Relaxed structures from a DFT study of C on B's site next to a vacancy of N in BN (P63/mmc); at the measured lattice

They can include metastable forms, forms that only their symmetry keeps from distorting, and reference structures, such as a clean host or a free molecule. Many lattices were held, and may come from another functional. Learned potentials proposed many of the starting structures, and made any amorphous part.

A supercell with the defect (83 B, 1 C and 83 N atoms, charge +1, net moment 1 μB), relaxed in HSE06:
167
Lattice="-8.764 6.5056 -6.661 -8.764 6.5056 6.661 8.764 6.5056 -6.661" pbc="T T T"
N -1.325 13.721 -11.651
C -1.389 12.401 -11.644
B -6.253 9.394 -8.319
B -3.749 9.393 -8.323
B -1.244 9.394 -8.326
B 1.261 9.394 -8.326
B 3.764 9.394 -8.323
N -5.001 10.117 -8.323
N -2.496 10.117 -8.331
N 0.008 10.117 -8.331
N 2.512 10.117 -8.327
B -5.001 11.562 -8.321
B -2.496 11.562 -8.32
B 0.009 11.562 -8.327
N -6.252 12.285 -8.321
N -3.748 12.285 -8.328
N -1.244 12.285 -8.33
B -6.253 13.731 -8.319
B -3.749 13.732 -8.32
B -1.244 13.731 -8.321
N -5 14.454 -8.321
N -2.496 14.454 -8.329
B -5 15.9 -8.319
N -6.252 16.622 -8.314
N -6.242 5.022 -4.992
N -3.743 5.052 -4.991
N -1.241 5.071 -4.99
N 1.26 5.088 -4.991
N 3.759 5.106 -4.993
N 6.269 5.172 -4.989
B -7.535 5.621 -4.994
B -4.994 5.767 -4.991
B -2.496 5.786 -4.99
B 0.003 5.804 -4.991
B 2.495 5.824 -4.992
B 4.959 5.862 -4.993
N -7.573 7.1 -4.992
N -5.024 7.204 -4.991
N -2.509 7.231 -4.99
N -0.003 7.25 -4.991
N 2.492 7.269 -4.992
N 4.972 7.286 -4.994
B -8.769 7.907 -4.99
B -6.295 7.883 -4.991
B -3.766 7.942 -4.99
B -1.259 7.964 -4.99
B 1.238 7.987 -4.991
B 3.719 8.013 -4.992
B 6.194 8.012 -4.993
N -6.286 9.343 -4.991
N -8.778 9.353 -4.991
N -3.764 9.384 -4.991
N -1.253 9.409 -4.99
N 1.253 9.432 -4.99
N 3.752 9.451 -4.992
B -10.012 10.131 -4.991
B -7.519 10.092 -4.991
B -5.023 10.087 -4.99
B -2.508 10.118 -4.99
B -0.002 10.144 -4.99
B 2.499 10.169 -4.991
N -7.512 11.546 -4.991
N -5.009 11.538 -4.991
N -10.001 11.581 -4.991
N -2.497 11.563 -4.99
N 0.012 11.589 -4.99
B -8.748 12.299 -4.991
B -6.252 12.267 -4.99
B -3.751 12.27 -4.99
B -1.243 12.298 -4.99
N -6.24 13.718 -4.991
N -3.736 13.717 -4.99
N -1.231 13.743 -4.99
N -8.738 13.759 -4.991
B -4.98 14.433 -4.99
B -9.956 14.535 -4.991
B -7.478 14.452 -4.991
B -2.484 14.454 -4.99
N -7.458 15.907 -4.992
N -4.964 15.879 -4.991
N -9.915 16.037 -4.991
B -6.193 16.592 -4.991
B -8.617 16.733 -4.993
B -2.496 2.89 -1.658
B 0.008 2.889 -1.655
N -3.748 3.611 -1.658
N -1.244 3.611 -1.653
N 1.259 3.611 -1.655
B -6.251 5.057 -1.664
B -3.748 5.058 -1.66
B -1.244 5.058 -1.657
B 1.259 5.057 -1.657
N -7.504 5.779 -1.669
N -5 5.78 -1.662
N -2.496 5.78 -1.656
N 0.008 5.78 -1.655
B -7.504 7.225 -1.665
B -5 7.225 -1.661
B -2.496 7.226 -1.657
B 0.008 7.226 -1.656
N -8.757 7.948 -1.671
N -6.253 7.948 -1.664
N -3.749 7.948 -1.657
N -1.244 7.949 -1.652
N 1.26 7.948 -1.655
B -11.26 9.396 -1.662
B -8.756 9.395 -1.664
B -6.253 9.394 -1.662
B -3.749 9.393 -1.657
B -1.244 9.394 -1.654
B 1.261 9.394 -1.655
N -12.512 10.117 -1.661
N -10.008 10.117 -1.666
N -7.505 10.117 -1.664
N -5.001 10.117 -1.657
B -15.015 11.562 -1.655
B -12.512 11.563 -1.66
B -10.008 11.564 -1.663
B -7.505 11.563 -1.663
B -5.002 11.562 -1.659
B -2.496 11.562 -1.659
B 0.009 11.562 -1.653
N -13.764 12.285 -1.657
N -11.26 12.286 -1.664
N -8.756 12.286 -1.665
N -6.252 12.285 -1.66
N -3.748 12.285 -1.651
B -13.764 13.731 -1.659
B -11.26 13.731 -1.663
B -8.756 13.731 -1.664
B -6.253 13.731 -1.662
B -3.749 13.731 -1.659
B -1.244 13.731 -1.658
N -15.017 14.453 -1.655
N -12.513 14.454 -1.663
N -10.008 14.455 -1.667
N -7.504 14.454 -1.665
N -5 14.454 -1.659
N -2.496 14.454 -1.65
N -2.496 10.117 -1.649
N 0.008 10.117 -1.649
N -1.244 12.285 -1.648
N -2.514 2.928 1.668
B -3.761 3.671 1.669
N -6.243 5.107 1.671
N -3.734 5.115 1.67
B -7.5 5.816 1.671
B -4.988 5.835 1.671
B -2.473 5.834 1.67
N -7.485 7.262 1.671
N -4.968 7.284 1.671
N -2.451 7.299 1.67
B -8.743 7.971 1.671
B -6.231 7.99 1.671
B -3.711 8.008 1.671
N -11.24 9.396 1.671
N -8.738 9.417 1.671
N -6.224 9.437 1.67
N -3.692 9.471 1.671
B -12.486 10.112 1.671
B -9.994 10.13 1.671
B -7.49 10.148 1.67
B -4.978 10.164 1.67
B -2.438 10.182 1.671
N -7.504 5.779 5.012
B -7.504 7.225 5.007
N -8.757 7.948 5.013
